Calculated properties

r2SCAN predicts that Y3Au3Ag3Al2Ga (Imm2) (+1.2% uniaxial strain along [001]) has an average DOS within approximately ±0.4 eV of the Fermi level of 0.352 states/eV per atom, an elastic strain energy of 0.449 meV/atom and a uniaxial stress (tension positive) of 0.567 GPa.
LDA gives tetragonal Sc$_6$Zn$_2$Al$_3$In (I4mm) an average DOS within approximately ±0.4 eV of the Fermi level of 0.638 states/eV per atom.
LDA gives hexagonal Zr$_3$Ti$_3$Ge$_2$Si (P$\bar{6}$2m) an average DOS within approximately ±0.4 eV of the Fermi level of 0.770 states/eV per atom.
TM predicts that Sc3Zr2TiCo6 (Cmmm) (+2.4% biaxial strain in the (001) plane) has an average DOS within approximately ±0.4 eV of the Fermi level of 0.497 states/eV per atom, an electron spin polarization in an energy window around E$_F$ of 48.12 % and a largest on-site spin moment of 1.045 Bohr magnetons.